DFT results

GeSc2S2Te2 (I-4m2) | PET-OMat-S (machine-learned potential) | E_f -1.0 eV/atom
monoclinic Sn3S4Se2 (C2/m), ordering with C2/m symmetry, 44% of pairs unlike | SevenNet-0 (machine-learned potential) (remark: doubtful: it includes the strain energy of another functional's geometry) | E_f -0.4 eV/atom
rhombohedral Nb3V2N5 (R-3m) | PET-OMat-S (machine-learned potential) | E_f -0.9 eV/atom
rhombohedral TaNb2TiC3 (R3m) | r2SCAN+SOC (remark: doubtful: it includes the strain energy of another functional's geometry) | E_f -0.7 eV/atom
trigonal Be2BiCl (P3m1) | PBE+D3(BJ) | E_f 0.2 eV/atom
Cr3C (Pnma) | WC (remark: doubtful: it includes the strain energy of another functional's geometry) | E_f -0.1 eV/atom
monoclinic ZnWO4 (C2/c) | r2SCAN (remark: doubtful: it includes the strain energy of another functional's geometry) | E_f -2.1 eV/atom; vs experiment: ZnWO4 (sanmartinite, P2/c): formation enthalpy = -294.6 kcal/mol (298 K)
orthorhombic PbGeO2 (Cmc21) | LDA (remark: doubtful: it includes the strain energy of another functional's geometry) | E_f -1.3 eV/atom